First-principles data

Compound, Space group, System, Method, Surface energy [J/m2]
(100)-oriented CaCu2O2 surface, "I4_1/amd, No. 141", -, r2SCAN meta-GGA, 0.76
(0001)-oriented NbSSe surface, "P-3m1, No. 164", -, r2SCAN+D4, 0.14
(321)-oriented Cr3Si-type Mo3Si surface, -, -, r2SCAN meta-GGA, 2.94
NbAuAl2, P4/mmm, (001) surface, r2SCAN meta-GGA, 1.06